Calculated properties

1. two-atom system of uncharged Be and Tl in free space, most stable electronic state found, plus sign indicates excess positive charge on the Tl side: scalar-relativistic r²SCAN dipole moment (1.6 Å apart) 0.52 D, dipole moment (1.8 Å apart) 0.35 D, dipole moment (2 Å apart) 0.28 D, dipole moment (2.2 Å apart) 0.34 D, dipole moment (2.4 Å apart) 0.49 D
2. amorphous In-Ga-Zn oxide (In:Ga:Zn = 2:1:1), O atom (neighbours In at 2.08 Å (which has 4 O), In at 2.20 Å (5 O), In at 2.22 Å (5 O), In at 2.23 Å (5 O); 2.3 Å from the defect) at an O vacancy (charge 0; the missing O was bonded to 3 In; nearest metals In at 1.7 Å, In at 1.9 Å, In at 2.3 Å, In at 3.1 Å and Ga at 3.3 Å): r²SCAN (remark: such values missed their lab check; a learned potential made the glass) quadrupole coupling C_Q of ¹⁷O -2.18 MHz, field-gradient asymmetry η 0.18
3. the aqueous cleavage of the Si-O bond of Si(CH2Cl)(OH)2-OSiH3 (a cluster model of a low-k film or a silane's monolayer) by HF with H3O⁺, 3 further explicit waters, etchant at 1 mol/L, its parts already together, an alternative to the lowest path found, associative path: PBE0-D3(BJ)/SMD//B3LYP-D4 (remark: this method missed its lab check; the vibrations don't confirm a saddle) Gibbs energy barrier at 25 °C (largest rise from the reactants or any minimum reached first) 73.4 kJ/mol
4. amorphous InGaZnO4 with 6.9 OH groups/nm², surface Zn atom (bonded to 4 O; 1.9 Å below the adsorbate-free surface's top heavy atom) beside reacted TaCl5 (split into Cl4Ta (on In and O) and Cl (on Ga)), coverage = 0.86/nm2: r²SCAN ΔSCF on r²SCAN+rVV10 geometries (remark: its lab check passed, but had no case like this; one small patch, and a learned potential made the glass; the surface is metastable, as it has a lower form; other products may be lower) core-level Zn 2p3/2 binding-energy shift (relative to the substrate's own line) 0.36 eV, initial-state part of the Zn 2p3/2 shift (relative to the substrate's own line) 0.23 eV, final-state (screening) part of the Zn 2p3/2 shift (relative to the substrate's own line) 0.13 eV